{"formula": "beta-CuI", "sg": "P-3m1, #164", "case": "two-dimensional crystal, 1-layer slab", "xc": "rVV10", "ionisation energy [eV]": 4.9, "experiment": "CuI (F-43m): ionisation energy = 6 eV (photoemission threshold)"}
{"formula": "(010)-oriented orthorhombic Ti3Ir2NiInAl2 surface", "sg": "Amm2, #38", "case": "6.2 Å thick", "xc": "DFT (r2SCAN)", "γ_surf [J/m2]": 2.7}
{"formula": "monoclinic Ba2LaSbO6", "sg": "C2/m, #12", "xc": "hybrid DFT (HSE06)", "calculated largest eigenvalue gap in the neighborhood of the Fermi level [eV]": 5.799, "calculated energy separation between the highest filled and lowest empty states [eV]": 5.799}
{"formula": "orthorhombic GdCoSi3", "sg": "Fmm2, #42", "xc": "DFT (r2SCAN)", "D(E) averaged from about 0.4 eV below to about 0.4 eV above E_F [states/eV per atom]": 0.303, "DOS spin polarization near E_F [%]": 1.92, "Hill-averaged shear modulus G_H [GPa]": 79.27, "polycrystalline Young's modulus (Hill) [GPa]": 197.5, "largest local magnetic moment (spin contribution) [Bohr magnetons]": 7.050, "isotropic Poisson ratio (VRH)": 0.246}
{"formula": "Cu6InO8Cl", "sg": "Fm-3m", "case": "neutral O vacancy, 32-atom cell", "xc": "DFT (PBEsol)", "D(E) averaged from about 0.4 eV below to about 0.4 eV above E_F [states/eV per atom]": 0.477}
{"formula": "TiIrCoAl", "sg": "F-43m", "case": "Pt substituting for Ir, 1 in 8", "xc": "DFT (PBEsol)", "D(E) averaged from about 0.4 eV below to about 0.4 eV above E_F [states/eV per atom]": 0.564, "total magnetic moment per cell [Bohr magnetons]": 8.765, "largest local magnetic moment (spin contribution) [Bohr magnetons]": 1.000}
{"formula": "1T-PtSe2", "sg": "P-3m1", "case": "Ti substituting for Pt, 1 in 9", "xc": "r²SCAN+D3(BJ)", "D(E) averaged from about 0.4 eV below to about 0.4 eV above E_F [states/eV per atom]": 0.173}
{"formula": "cubic Ti3Ni", "sg": "Pm-3n, #223", "xc": "DFT (r2SCAN)", "cell parameter a [Å]": 4.917}